First-principles data

PBEsol on HSE06 geometries predicts that interstitial H (charge +1; 6.9 Å into the amorphous InGaZn4O7 from the interface; nearest its centre are H at 0.0 Å, O at 1.0 Å and O at 2.1 Å) in a stack of amorphous Al2O3 on amorphous InGaZn4O7 (remark: atoms' shifts narrowly missed their lab check; one small model of the interface; atoms move off their sites) has an initial-state shift in the 2p binding energy of one zinc atom caused by the defect centered 2.7 Å away of 0.40 eV, an initial-state shift in the 2p binding energy of one gallium atom caused by the defect centered 2.8 Å away of 0.21 eV, a defect-induced chemical shift of the oxygen 1s binding energy (initial state, one atom, lower-valued of 2 environments at 2.8 Å from the defect centre) of 0.05 eV, a defect-induced O 1s core-level binding energy shift (initial-state approximation, single atom at 2.8 Å from the defect centre, higher-valued of 2 groups there) of 0.62 eV, an initial-state shift in the 3d binding energy of one indium atom caused by the defect centered 2.8 Å away of 0.29 eV and an initial-state shift in the 1s binding energy of one oxygen atom caused by the defect centered 2.9 Å away of 0.22 eV. PBEsol on HSE06 geometries gives interstitial H (charge +1; 1.8 Å into the amorphous HfO2 from the interface; nearest its centre are H at 0.0 Å, O at 1.0 Å and O at 1.7 Å) in a stack of amorphous InGaZn4O7 capped with amorphous HfO2 (remark: atoms' shifts narrowly missed their lab check; one small model of the interface) an initial-state shift in the 2p binding energy of one zinc atom caused by the defect centered 3.2 Å away of 0.17 eV and an initial-state shift in the 1s binding energy of one oxygen atom caused by the defect centered 3.2 Å away of 0.25 eV.